Relaxed structures from a DFT study of interstitial Cu at the As core of the perfect 60° dislocation in GaAs (F-43m)

They can include metastable forms and reference structures, such as a clean host or a free molecule. Learned potentials proposed many of the starting structures, and made any amorphous part.

The defect in the dipole's cell (As288CuGa288, charge -1), relaxed in r2SCAN:
577
Lattice="18.9511 -19.7375 -0.8986 22.6495 19.7375 0.508 0 0 16.0337" pbc="T T T"
As 24.822 -0.43 -0.241
As 23.023 -3.709 0.005
Ga 18.357 -2.877 0.01
Ga 25.329 -2.867 0
Ga 23.188 -6.171 0.137
As 16.12 -3.754 0.128
As 20.639 -16.863 0.211
Ga 23.009 -16.02 0.203
As 23.184 -13.556 0.231
Ga 25.543 -12.753 0.237
As 25.604 -10.267 0.219
Ga 20.93 -9.457 0.222
As 20.882 -6.997 0.166
As 27.96 -6.91 0.193
As 30.348 -3.432 0.172
Ga 16.12 -16.039 0.27
As 16.275 -13.585 0.333
Ga 18.578 -12.749 0.268
As 18.628 -10.295 0.274
Ga 27.948 -9.423 0.253
Ga 16.282 -6.201 0.252
Ga 30.305 -5.98 0.271
As 11.277 -0.641 0.251
Ga 14.069 -9.482 0.403
As 14.019 -7.053 0.416
As 11.785 -10.288 0.526
Ga 11.678 -3.061 0.487
Ga 32.883 -2.738 0.495
Ga 9.486 -6.362 0.642
As 7.172 -7.039 0.742
As 40.434 -0.438 0.665
As 33.521 -0.318 0.725
Ga 35.923 0.439 0.68
As 9.482 -3.969 0.781
As 36.463 2.865 0.838
Ga 5.18 -2.848 0.895
Ga 32.132 3.965 1.013
Ga 34.44 7.04 0.97
As 5.712 -0.425 1.084
Ga 1.197 0.44 1.053
Ga 8.114 0.377 1.145
As 8.785 2.792 1.117
Ga 11.269 3.642 1.142
As 32.127 6.358 1.07
As 29.894 3.117 1.164
As 11.276 6.125 1.176
Ga 29.818 10.287 1.176
Ga 13.648 6.945 1.305
Ga 27.56 7.083 1.254
As 13.658 9.458 1.262
As 27.525 9.505 1.271
Ga 16.004 10.275 1.344
As 16.248 2.831 1.419
Ga 25.448 3.742 1.407
As 18.399 6.147 1.399
As 25.313 6.19 1.355
Ga 20.708 6.979 1.402
As 20.669 9.44 1.377
Ga 22.974 10.28 1.357
As 23.032 12.738 1.388
As 16.069 12.76 1.352
Ga 18.427 13.556 1.399
Ga 25.335 13.593 1.353
As 25.514 16.045 1.433
As 14.434 -0.529 1.479
As 23.21 2.859 1.497
Ga 18.557 3.684 1.479
As 18.63 16.019 1.461
Ga 20.999 16.863 1.474
As 21.366 -0.447 1.737
Ga 16.676 0.398 1.674
Ga 23.622 0.419 1.722
As 28.274 -0.354 1.766
As 19.533 -3.727 2.031
As 26.61 -3.651 2.046
Ga 21.807 -2.885 1.982
Ga 30.28 0.888 2.028
Ga 14.979 -2.952 2.135
Ga 28.959 -2.761 2.111
Ga 19.53 -16.027 2.224
Ga 22.034 -12.734 2.238
As 22.093 -10.27 2.228
Ga 24.422 -9.449 2.217
As 17.435 -7.034 2.245
As 24.392 -6.975 2.156
Ga 19.71 -6.181 2.164
Ga 26.719 -6.128 2.175
As 17.198 -16.886 2.261
As 19.707 -13.57 2.265
As 29.113 -10.299 2.278
Ga 17.488 -9.478 2.284
As 31.48 -6.883 2.303
Ga 15.177 -12.738 2.352
As 15.2 -10.302 2.388
Ga 12.187 0.47 2.405
Ga 12.888 -6.295 2.456
Ga 33.858 -6.12 2.452
As 12.781 -3.859 2.467
As 34.026 -3.64 2.504
Ga 10.64 -9.522 2.555
As 10.62 -7.117 2.622
Ga 36.457 -2.866 2.572
As 36.984 -0.435 2.675
Ga 39.357 0.416 2.679
Ga 6.074 -6.21 2.772
Ga 8.46 -3.107 2.833
Ga 32.57 0.717 2.768
As 6.159 -3.778 2.876
Ga 35.457 3.779 2.864
As 33.166 3.078 2.983
As 35.536 6.205 2.951
As 9.016 -0.742 3.149
As 2.272 -0.416 3.051
Ga 4.641 0.447 3.085
As 12.502 2.813 3.108
As 5.188 2.872 3.103
Ga 7.619 3.649 3.128
As 7.746 6.131 3.15
Ga 30.992 7.117 3.098
Ga 28.762 3.91 3.182
As 28.713 6.32 3.242
Ga 10.12 6.919 3.215
As 30.966 9.521 3.159
As 14.841 6.075 3.332
Ga 12.488 10.329 3.251
Ga 26.392 10.307 3.291
As 26.426 12.743 3.341
As 26.597 2.915 3.416
Ga 14.95 3.568 3.37
As 21.878 6.152 3.409
Ga 17.18 6.936 3.389
Ga 24.158 7.003 3.363
As 17.169 9.42 3.355
As 24.111 9.453 3.353
Ga 19.5 10.25 3.381
As 19.571 12.718 3.4
Ga 21.899 13.559 3.401
As 19.759 2.844 3.507
Ga 22.036 3.696 3.486
As 22.101 16.018 3.467
Ga 24.433 16.889 3.451
Cu 13.5 -1.128 3.615
As 17.9 -0.473 3.707
Ga 20.159 0.398 3.697
Ga 27.048 0.497 3.72
As 24.821 -0.43 3.767
As 23.023 -3.709 4.015
Ga 18.351 -2.907 4.018
Ga 25.328 -2.867 4.009
Ga 23.186 -6.171 4.146
As 20.638 -16.862 4.22
Ga 23.009 -16.021 4.216
As 23.181 -13.557 4.241
As 25.603 -10.269 4.231
Ga 20.928 -9.456 4.232
As 20.88 -6.997 4.177
As 27.959 -6.914 4.202
As 16.127 -3.801 4.163
As 30.347 -3.435 4.179
Ga 16.119 -16.039 4.279
As 16.274 -13.585 4.342
Ga 25.541 -12.756 4.254
Ga 18.577 -12.749 4.278
As 18.626 -10.295 4.284
Ga 27.948 -9.427 4.266
Ga 16.292 -6.231 4.256
Ga 30.303 -5.982 4.279
Ga 14.07 -9.499 4.412
As 14.028 -7.077 4.437
As 11.176 -0.563 4.406
As 11.783 -10.294 4.534
Ga 11.693 -2.999 4.51
Ga 32.88 -2.739 4.504
Ga 9.49 -6.358 4.658
As 40.434 -0.439 4.674
As 33.518 -0.318 4.733
Ga 35.921 0.44 4.689
As 7.174 -7.037 4.75
As 9.506 -3.965 4.789
As 36.463 2.865 4.847
Ga 5.166 -2.859 4.906
Ga 32.131 3.963 5.02
Ga 34.438 7.035 4.977
As 5.694 -0.439 5.094
Ga 8.094 0.341 5.117
Ga 1.197 0.44 5.062
As 8.769 2.745 5.134
As 32.126 6.355 5.078
As 29.894 3.114 5.171
Ga 11.284 3.424 5.213
As 11.299 5.986 5.22
Ga 29.818 10.288 5.186
Ga 13.636 6.909 5.318
Ga 27.56 7.082 5.262
As 13.653 9.432 5.268
As 27.524 9.504 5.279
As 16.216 2.776 5.435
Ga 25.447 3.741 5.414
As 18.388 6.125 5.405
As 25.312 6.189 5.362
Ga 20.697 6.966 5.407
As 20.663 9.43 5.384
Ga 15.998 10.262 5.351
Ga 22.968 10.274 5.364
As 23.026 12.732 5.396
As 16.065 12.75 5.359
Ga 18.424 13.552 5.406
Ga 25.328 13.587 5.362
As 25.503 16.039 5.441
As 23.209 2.858 5.504
Ga 18.525 3.655 5.478
As 18.628 16.016 5.468
Ga 20.998 16.861 5.482
As 14.538 -0.746 5.663
As 21.361 -0.446 5.748
Ga 16.689 0.332 5.672
Ga 23.618 0.418 5.729
As 28.275 -0.356 5.773
As 19.534 -3.727 6.046
Ga 21.806 -2.884 5.992
Ga 30.281 0.886 6.037
As 26.61 -3.652 6.054
Ga 28.959 -2.763 6.118
Ga 19.529 -16.027 6.233
Ga 22.032 -12.734 6.248
As 22.091 -10.27 6.237
Ga 24.42 -9.448 6.226
As 24.391 -6.975 6.164
Ga 19.708 -6.181 6.178
Ga 26.718 -6.129 6.182
Ga 15.022 -3.042 6.232
As 17.197 -16.886 6.27
As 19.706 -13.57 6.275
As 29.117 -10.32 6.28
Ga 17.488 -9.48 6.298
As 17.435 -7.038 6.265
As 31.48 -6.89 6.309
Ga 15.176 -12.741 6.363
As 15.2 -10.306 6.402
Ga 12.867 -6.292 6.454
Ga 33.857 -6.123 6.458
As 12.787 -3.884 6.474
As 34.026 -3.643 6.511
Ga 10.634 -9.534 6.563
As 10.611 -7.136 6.633
Ga 36.457 -2.867 6.58
As 36.984 -0.436 6.682
Ga 39.356 0.416 6.687
Ga 6.074 -6.208 6.779
Ga 8.463 -3.091 6.833
Ga 32.57 0.717 6.778
As 6.164 -3.776 6.88
Ga 35.455 3.779 6.873
As 33.165 3.078 6.992
As 35.534 6.205 6.96
As 9.054 -0.727 7.128
As 2.271 -0.416 7.062
Ga 4.64 0.442 7.1
As 5.187 2.867 7.115
Ga 7.624 3.629 7.147
Ga 30.989 7.11 7.106
As 12.657 2.666 7.233
Ga 28.761 3.906 7.189
As 7.749 6.115 7.157
As 28.71 6.315 7.25
Ga 10.132 6.889 7.212
As 30.96 9.513 7.167
As 14.869 6.102 7.342
Ga 12.487 10.319 7.254
Ga 26.391 10.307 7.298
As 26.427 12.743 7.348
Ga 13.145 0.187 7.401
As 26.596 2.913 7.423
Ga 14.969 3.615 7.395
As 21.876 6.153 7.416
Ga 17.197 6.952 7.396
Ga 24.156 7.003 7.369
As 17.177 9.431 7.362
As 24.111 9.453 7.36
Ga 19.505 10.256 7.388
As 19.573 12.722 7.407
Ga 21.9 13.561 7.41
As 19.755 2.845 7.511
Ga 22.032 3.697 7.491
As 22.1 16.019 7.476
Ga 24.431 16.889 7.461
As 17.913 -0.462 7.733
Ga 20.168 0.403 7.719
Ga 27.048 0.496 7.727
As 24.821 -0.43 7.774
As 23.023 -3.708 8.024
Ga 18.367 -2.89 8.037
Ga 25.328 -2.866 8.016
As 20.638 -16.862 8.229
Ga 23.01 -16.022 8.224
As 23.183 -13.557 8.248
As 25.604 -10.271 8.235
Ga 20.927 -9.456 8.241
As 20.88 -6.997 8.188
As 27.96 -6.918 8.207
Ga 23.186 -6.17 8.154
As 16.163 -3.83 8.216
As 30.348 -3.436 8.187
Ga 16.118 -16.039 8.288
Ga 25.544 -12.758 8.256
Ga 18.576 -12.749 8.288
As 18.625 -10.296 8.298
Ga 27.951 -9.433 8.266
Ga 16.293 -6.255 8.29
Ga 30.304 -5.984 8.284
As 16.273 -13.585 8.353
Ga 14.067 -9.495 8.423
As 14.018 -7.074 8.438
As 11.149 -0.654 8.421
As 11.781 -10.295 8.545
Ga 11.652 -3.032 8.473
Ga 32.882 -2.74 8.511
Ga 9.473 -6.373 8.663
As 40.433 -0.439 8.683
As 33.519 -0.319 8.741
Ga 35.922 0.438 8.697
As 7.161 -7.051 8.759
As 9.474 -3.989 8.793
Ga 5.172 -2.855 8.909
As 36.461 2.865 8.856
Ga 32.13 3.963 9.029
Ga 34.438 7.035 8.988
As 5.714 -0.439 9.099
Ga 8.132 0.343 9.104
Ga 1.197 0.44 9.072
As 8.813 2.749 9.14
As 32.125 6.355 9.087
As 29.892 3.115 9.18
Ga 11.355 3.441 9.217
As 11.312 5.994 9.228
Ga 29.811 10.278 9.194
Ga 13.646 6.92 9.323
Ga 27.557 7.078 9.27
As 13.657 9.44 9.277
As 27.519 9.498 9.287
As 16.247 2.826 9.449
Ga 25.446 3.741 9.422
As 18.401 6.144 9.414
As 25.309 6.187 9.37
Ga 20.708 6.978 9.416
As 20.669 9.439 9.393
Ga 16.002 10.268 9.358
Ga 22.973 10.279 9.372
As 23.03 12.736 9.404
As 16.067 12.754 9.367
Ga 18.426 13.554 9.415
Ga 25.332 13.59 9.369
As 25.508 16.041 9.448
As 14.449 -0.56 9.549
As 23.208 2.859 9.511
Ga 18.551 3.679 9.492
As 18.629 16.017 9.477
Ga 20.998 16.862 9.492
Ga 16.676 0.382 9.676
Ga 23.627 0.421 9.74
As 21.375 -0.445 9.759
As 28.273 -0.355 9.782
Ga 21.814 -2.883 10.006
Ga 30.279 0.886 10.045
As 19.541 -3.723 10.061
As 26.609 -3.649 10.06
Ga 14.942 -2.933 10.137
Ga 28.959 -2.762 10.125
Ga 19.527 -16.027 10.241
As 22.091 -10.269 10.245
Ga 24.42 -9.448 10.23
As 24.392 -6.974 10.171
Ga 19.71 -6.178 10.188
Ga 26.718 -6.125 10.185
As 17.196 -16.886 10.279
As 19.705 -13.57 10.284
Ga 22.031 -12.733 10.253
As 29.118 -10.31 10.285
Ga 17.489 -9.484 10.316
As 17.44 -7.044 10.289
As 31.481 -6.884 10.317
Ga 15.175 -12.737 10.373
As 15.198 -10.302 10.412
Ga 12.875 -6.273 10.458
Ga 33.859 -6.12 10.466
As 12.76 -3.859 10.455
As 34.027 -3.64 10.52
Ga 10.636 -9.522 10.573
As 10.615 -7.121 10.64
Ga 36.458 -2.866 10.588
As 36.984 -0.435 10.692
Ga 39.356 0.416 10.696
Ga 6.075 -6.204 10.786
Ga 8.463 -3.085 10.836
Ga 32.569 0.717 10.785
As 6.164 -3.772 10.89
Ga 35.456 3.779 10.882
As 33.165 3.078 11.001
As 35.534 6.204 10.97
As 9.053 -0.717 11.143
As 2.279 -0.415 11.068
Ga 4.651 0.442 11.099
As 5.197 2.868 11.118
Ga 7.638 3.633 11.137
Ga 30.99 7.114 11.116
Ga 28.761 3.908 11.199
As 7.753 6.12 11.161
Ga 10.133 6.901 11.21
As 30.963 9.518 11.176
As 12.666 2.715 11.267
As 28.711 6.318 11.259
Ga 12.488 10.328 11.26
Ga 26.393 10.309 11.307
Ga 13.135 0.25 11.402
As 26.596 2.915 11.432
Ga 14.988 3.639 11.409
As 14.876 6.122 11.353
As 21.882 6.159 11.425
Ga 17.205 6.965 11.404
Ga 24.161 7.007 11.379
As 17.182 9.441 11.371
As 24.113 9.457 11.369
Ga 19.51 10.262 11.397
As 19.577 12.727 11.416
As 26.428 12.746 11.357
Ga 21.904 13.564 11.418
As 19.767 2.855 11.522
Ga 22.041 3.702 11.501
As 22.105 16.022 11.485
Ga 24.438 16.89 11.469
As 17.915 -0.449 11.722
Ga 20.173 0.411 11.717
Ga 27.049 0.497 11.739
As 24.823 -0.43 11.787
As 23.028 -3.708 12.036
Ga 18.348 -2.881 12.036
Ga 25.332 -2.866 12.027
As 20.639 -16.863 12.234
Ga 23.01 -16.021 12.223
As 25.604 -10.267 12.24
As 20.883 -6.995 12.197
As 27.958 -6.905 12.21
Ga 23.189 -6.17 12.164
As 16.11 -3.755 12.158
As 30.347 -3.432 12.195
Ga 16.118 -16.039 12.297
As 23.182 -13.556 12.253
Ga 18.578 -12.751 12.299
Ga 25.54 -12.754 12.257
As 18.629 -10.298 12.311
Ga 20.93 -9.455 12.25
Ga 27.945 -9.413 12.262
Ga 16.275 -6.199 12.278
Ga 30.305 -5.978 12.291
As 16.274 -13.584 12.361
Ga 14.067 -9.482 12.431
As 14.015 -7.056 12.446
As 11.152 -0.632 12.428
Ga 11.653 -3.008 12.467
Ga 32.882 -2.738 12.519
As 11.784 -10.29 12.552
Ga 9.476 -6.361 12.671
As 40.437 -0.438 12.69
As 33.518 -0.317 12.75
Ga 35.921 0.439 12.706
As 7.166 -7.042 12.767
As 9.48 -3.972 12.8
Ga 5.175 -2.85 12.919
As 36.462 2.865 12.865
Ga 32.131 3.965 13.038
Ga 34.439 7.039 12.996
As 5.714 -0.435 13.11
Ga 1.201 0.44 13.078
Ga 8.13 0.364 13.111
As 8.809 2.768 13.147
As 32.126 6.357 13.095
As 29.894 3.116 13.189
Ga 11.342 3.484 13.22
As 11.306 6.029 13.235
Ga 29.814 10.284 13.203
Ga 13.647 6.939 13.328
Ga 27.559 7.082 13.28
As 13.659 9.454 13.285
As 27.522 9.503 13.296
Ga 25.448 3.743 13.432
As 18.407 6.153 13.422
As 25.312 6.19 13.38
Ga 20.714 6.983 13.425
As 20.673 9.443 13.402
Ga 16.005 10.275 13.367
Ga 22.976 10.282 13.382
As 23.033 12.739 13.413
As 16.07 12.76 13.376
Ga 18.428 13.558 13.423
Ga 25.335 13.592 13.379
As 14.486 -0.547 13.499
As 16.257 2.838 13.459
As 23.21 2.861 13.522
Ga 18.561 3.689 13.502
As 18.631 16.02 13.485
As 25.512 16.043 13.459
Ga 21.001 16.864 13.499
Ga 16.708 0.397 13.675
Ga 23.62 0.421 13.75
As 21.363 -0.442 13.767
As 28.276 -0.354 13.792
Ga 21.806 -2.88 14.009
As 19.529 -3.719 14.059
As 26.613 -3.651 14.072
Ga 14.948 -2.919 14.145
Ga 28.961 -2.761 14.136
Ga 30.281 0.889 14.057
Ga 19.531 -16.03 14.249
Ga 24.424 -9.448 14.239
As 24.395 -6.975 14.18
Ga 19.707 -6.174 14.193
Ga 26.721 -6.128 14.198
As 17.198 -16.887 14.286
As 19.71 -13.573 14.292
Ga 22.035 -12.735 14.261
As 22.095 -10.271 14.253
As 29.108 -10.273 14.283
Ga 17.485 -9.466 14.315
As 17.428 -7.018 14.277
As 31.481 -6.877 14.326
Ga 15.177 -12.734 14.38
As 15.199 -10.297 14.417
Ga 12.873 -6.257 14.468
Ga 33.86 -6.117 14.476
As 12.757 -3.833 14.461
As 34.027 -3.638 14.528
Ga 10.64 -9.521 14.58
As 10.619 -7.117 14.644
Ga 36.458 -2.865 14.597
As 36.985 -0.435 14.699
Ga 39.357 0.416 14.703
Ga 6.085 -6.192 14.796
Ga 8.49 -3.063 14.848
Ga 32.571 0.718 14.796
As 6.183 -3.754 14.9
Ga 35.456 3.781 14.89
As 33.166 3.08 15.01
As 35.536 6.207 14.977
As 2.277 -0.414 15.078
Ga 4.647 0.447 15.106
As 5.187 2.874 15.124
Ga 7.617 3.642 15.139
Ga 30.992 7.117 15.124
As 9.033 -0.663 15.191
Ga 28.762 3.91 15.208
As 7.745 6.131 15.165
Ga 10.107 6.96 15.19
As 30.966 9.521 15.183
Ga 13.235 0.355 15.32
As 12.65 2.787 15.27
As 28.713 6.32 15.267
Ga 12.489 10.337 15.268
Ga 26.397 10.315 15.316
As 26.597 2.916 15.441
Ga 14.993 3.666 15.408
As 14.879 6.142 15.359
As 21.882 6.159 15.436
Ga 17.211 6.973 15.412
Ga 24.161 7.009 15.389
As 17.183 9.446 15.381
As 24.116 9.46 15.379
Ga 19.512 10.265 15.406
As 19.577 12.729 15.425
As 26.436 12.753 15.367
Ga 21.904 13.565 15.427
As 19.765 2.856 15.533
Ga 22.042 3.702 15.512
As 22.105 16.023 15.494
Ga 24.437 16.891 15.478
As 17.893 -0.447 15.745
Ga 20.159 0.41 15.732
Ga 27.049 0.498 15.746
